First-principles data

C_B-doped cubic BN (F-43m) at 1.56% B-site occupancy (1.3×10^21 cm^-3), neutral impurities periodically arranged on sites of 3m symmetry, undoped crystal's r2SCAN cell dimensions, no spin-orbit interaction / HSE06 on r2SCAN geometries (remark: not checked against measurements) / mean energy of the minority-spin C p level in the conduction band (above the valence band edge) 6.08 eV / bottom of the minority-spin C p level in the conduction band (above the valence band edge) 6.05 eV / top of the minority-spin C p level in the conduction band (above the valence band edge) 6.18 eV / filling of the minority-spin C p level in the conduction band 0.0 % / share on C of the minority-spin C p level in the conduction band 36 %